| formula | space group | case | observed | functional | remark | result |
|---|---|---|---|---|---|---|
| AgCl | P63mc, #186 | - | AgCl (Fm-3m): band gap = 3.25 eV (indirect) | RPBE+D3 | - | calculated E_gap 1.4 eV |
| Ta2VC3 | Immm | (100) surface, 9.2 Å film | - | DFT (PBEsol) | - | mean nearest-neighbour (NN) spacing 2.089 angstrom; z_max − z_min of the slab's atomic positions 7.771 angstrom; min. internuclear distance 1.941 angstrom |
| diamond cubic Si | Fd-3m | - | shear modulus = 63.7 GPa (300 K, sqrt(C44(C11-C12)/2) from single-crystal constants), Young's modulus = 179 GPa (diamond cubic, 298 K), C11 = 165 GPa (diamond, single crystal), C12 = 63.9 GPa (cubic, single crystal, 298 K), C44 = 79.56 GPa (cubic, single crystal), Poisson's ratio = 0.279 | DFT (PBEsol) | - | Hill shear modulus 61.20 GPa; VRH Young's modulus 150.8 GPa; elastic constant C11 156.1 GPa; elastic constant C12 62.36 GPa; elastic constant C44 73.15 GPa; Poisson's ratio νH in the Hill approximation 0.232 |
| ZnCdF4 | Cmmm, #65 | (100) facet, t_film = 13.9 Å | - | DFT (PBE) | - | electron affinity χ 5.9 eV |
| AlIn4As5 | R3m, #160 | (11-20) facet, t_film = 6.5 Å | - | RPBE | - | electron affinity χ 4.2 eV |
| Zn2Mg5Se7 | Immm, #71 | - | - | MS2 | - | electron effective mass 0.39 m₀ |
| Ba2CoMnO5 | P4/mmm | - | - | WC | doubtful | mean density of states in a window of roughly ±0.4 eV centred on EF 0.488 states/eV per atom; spin polarisation near the Fermi level -57.36 % |
| Si2GeSn | P3m1, #156 | (11-20) facet, 8.1-Å-thick slab passivated with hydrogen | - | DFT (PBE) | - | electron affinity χ 3.3 eV |
| Al4CuPt | P4/mmm, #123 | - | - | DFT (PBEsol) | without LO-TO splitting | highest-frequency Γ mode without LO–TO splitting 323 cm⁻¹ |
| Sc2CO | R-3m, #166 | (10-10) facet, t_film = 5.6 Å | - | DFT-LDA | doubtful: it includes the strain energy of another functional's geometry | surface energy 3.0 J m-2 |
| BiF3 | Pnma, #62 | (010) facet, t_film = 3.6 Å | - | HSE06@PBE | - | electron affinity χ 3.6 eV |
| LaYNb2O8 | C2 | neutral Li interstitial, 24-atom cell | - | RPBE | - | net μ_spin per cell 0.960 μ_B; largest on-site spin moment 0.288 μ_B |
| Ge3Si | P1, #1 | substitutional As on the Ge site (site 1 of 9), 1-in-27 replacement | - | DFT-LDA | doubtful: it includes the strain energy of another functional's geometry | substitutional energy 0.6 eV |
| ZnO | - | neutral Zn vacancy, calculated in a cell of 36 atoms | - | DFT (PBEsol) | - | average outward movement of the atoms coordinating the defect site 0.198 angstrom; maximum host-atom displacement 0.279 angstrom |
| SnGe3 | P3m1, #156 | (11-20) facet, 8.3-Å-thick slab passivated with hydrogen | - | DFT (PBEsol) | - | ionization potential 4.6 eV |
| sulvanite Cu3NbS4 | P-43m | neutral Cu-on-Nb antisite, 32-atom cell | - | DFT (PBE) | - | net μ_spin per cell 2 μ_B; largest on-site spin moment 0.256 μ_B |
| Ti2HfN3 | P2/m, #10 | substitutional C on the N site (site 2 of 4), 16.7% C doping | - | DFT (PBEsol) | - | mean density of states in a window of roughly ±0.4 eV centred on EF 0.390 states/eV per atom |
| Ga3Te2Se | - | substitutional Bi on the Se site (site 1 of 2) in a sheet, 16.7% Bi doping | - | PBE0@PBE | - | largest on-site spin moment 0.132 μ_B |
| cubic diamond (C) | - | (111) facet, 16.4-Å-thick slab passivated with hydrogen | - | rSCAN | - | ionization potential 3.6 eV |
| mattagamite (CoTe2) | - | - | formation enthalpy = -19.5 kcal/mol, or -0.282 eV/atom (measured at 603-723 K, corrected to 298 K with estimated heat capacity change, emf cell) | DFT (PBE) | doubtful | E_form -0.1 eV/atom |
| Al2AsP | P-4m2 | Sn substituting for P, 1 in 8 | - | DFT (PBE) | doubtful: it includes the strain energy of another functional's geometry | substitutional energy 2.8 eV |
| AlB2-type HfB2 | P6/mmm | N substituting for B, 1 in 16 | - | PET-OMat-S (machine-learned potential) | - | substitutional energy 3.0 eV |
| GaAl5NP2As3 | Cm, #8 | - | - | DFT (r2SCAN) | - | a 14.14 angstrom; lattice constant b 3.843 angstrom; c-axis length 9.077 angstrom |
| SnGe2N4 | Imma, #74 | - | - | hybrid DFT (HSE06) | - | calculated largest eigenvalue gap in the neighborhood of the Fermi level 1.718 eV; calculated HOMO-LUMO gap 1.718 eV |